{"formula": "BaPdZrS₃", "sg": "P2₁/m", "xc": "HSE06", "calculated E_g^dir [eV]": 0.51, "calculated SOC-corrected band gap [eV]": 0.41, "calculated E_g^dir (with SOC) [eV]": 0.51}
{"formula": "Li₂CuCl₄", "sg": "C2/m", "xc": "r2SCAN", "calculated E_g^dir [eV]": 1.20}
{"formula": "C₄H₅AgN₄O₃", "sg": "P2₁", "xc": "r2SCAN+rVV10", "calculated E_g^dir [eV]": 2.30}
{"formula": "Cs₂Li₂PuO₆", "sg": "R3̄m", "xc": "HSE06", "calculated E_g^dir [eV]": 2.50, "calculated SOC-corrected band gap [eV]": 2.06, "calculated E_g^dir (with SOC) [eV]": 2.06}
{"formula": "Ba₄(CN₂)N₂", "sg": "Pnma", "xc": "HSE06", "calculated E_g^dir [eV]": 2.12, "calculated SOC-corrected band gap [eV]": 2.01}
{"formula": "Na₄Ga₃Ge₃O₁₂Br", "sg": "P4̄3n", "xc": "HSE06", "calculated E_g^dir [eV]": 4.95, "calculated SOC-corrected band gap [eV]": 4.81, "calculated E_g^dir (with SOC) [eV]": 4.81}
{"formula": "In₂Se₂S", "sg": "C2/m", "xc": "GW (G0W0@r2SCAN)", "calculated E_g^dir [eV]": 2.35, "Z factor at the valence band edge": 0.75, "quasiparticle renormalization factor Z at the CBM": 0.79, "calculated SOC-corrected band gap [eV]": 2.18, "calculated E_g^dir (with SOC) [eV]": 2.27}
{"formula": "K₂LaPrO₄", "sg": "P2/m", "xc": "HSE06", "remark": "4f levels left out", "calculated E_g^dir [eV]": 5.02}
{"formula": "Cs₂KAlH₆", "sg": "Fm3̄m", "xc": "HSE06", "calculated E_g^dir [eV]": 4.38, "calculated SOC-corrected band gap [eV]": 3.95}
{"formula": "C₃H₉N₃O₂", "sg": "P2₁2₁2₁", "xc": "r2SCAN+rVV10", "calculated E_g^dir [eV]": 5.20}
{"formula": "Rb₂FeSbF₆", "sg": "I4/mmm", "xc": "r2SCAN+U", "calculated E_g^dir [eV]": 1.55, "calculated SOC-corrected band gap [eV]": 1.45}
{"formula": "C₁₄H₂₂N₈O₁₂", "sg": "P1̄", "xc": "HSE06", "calculated E_g^dir [eV]": 4.24, "calculated SOC-corrected band gap [eV]": 4.20}
{"formula": "YFeGe2O7", "sg": "C2/m", "xc": "r2SCAN+U", "calculated E_g^dir [eV]": 3.08}
{"formula": "NaBr·2H₂O", "sg": "P2₁/c", "xc": "HSE06", "calculated E_g^dir [eV]": 5.74, "calculated SOC-corrected band gap [eV]": 5.62, "calculated E_g^dir (with SOC) [eV]": 5.62}
{"formula": "CsScF₄", "sg": "Cmcm", "xc": "HSE06", "calculated E_g^dir [eV]": 8.55, "calculated SOC-corrected band gap [eV]": 8.40}
{"formula": "FrCeCuS₃", "sg": "Cmcm", "xc": "HSE06", "calculated E_g^dir [eV]": 1.91, "calculated SOC-corrected band gap [eV]": 1.67, "calculated E_g^dir (with SOC) [eV]": 1.77}